Computed values

Task: estimate the DFT-r2SCAN result for BaCuSiTe3 in Pc.
Answer: r2SCAN electronic dielectric constant 7.62